Simulation summary

trigonal CsNaCd2Sb2 in P-3m1, #164; HSE06 hybrid DFT; theoretical energy gap 0.33 eV
LuScS2Br2, sheet; HSE06 hybrid DFT (remark: doubtful); ionization potential 7.46 eV
(001)-oriented tetragonal VNi surface in P4/nmm, #129, 10.8-Å-thick slab; r2SCAN meta-GGA; surface formation energy 3.00 J/m^2
(100)-oriented tetragonal DyRh2Si2 surface in I4/mmm, #139, 4.0-Å-thick slab; r2SCAN meta-GGA; E_vac − EF 4.21 eV
(11-20)-oriented rhombohedral CuAlSe2 surface in R3m, #160, 11.9-Å-thick slab; rMS-RPBEl (remark: doubtful: it includes the strain energy of another functional's geometry); surface formation energy 0.06 J/m^2
tetragonal Ba4Sc3O10 in I4/mmm, #139, neutral V_{O} defect (site 2 of 4), periodic cell with 34 atoms; DFT (PBEsol); N(E) within ~0.4 eV of EF 0.828 states/eV per atom
orthorhombic NbMoHf2O8 in C222, #21; DFT (PBEsol); ΔHf -2.89 eV per atom
C15 NbCo2 in Fd-3m, #227; PBEsol+DMFT; largest long-lived d-shell local moment in the paramagnetic state 0.257 μ_B; maximum short-time (τ = 0) d-shell moment 1.755 μ_B; m*/m_band 1.399
monoclinic Sn2Ge2S3Se5 in Pm, #6, sheet, 1 ML; r2SCAN+rVV10; ΔHf -0.28 eV per atom
YSc2In3N6 in Pmm2, Zn substituting for In (site 1 of 3), 1 in 6; r2SCAN meta-GGA; ΔE_sub 1.34 eV
tetragonal NiIn3 in P42/mnm, #136; HSE06 hybrid DFT (remark: doubtful: it includes the strain energy of another functional's geometry); ΔHf -0.12 eV per atom
orthorhombic NbPdSi in Pnma, #62, Ni_{Pd} defect, 1/8 substitution; DFT (PBEsol); ΔE_sub 0.05 eV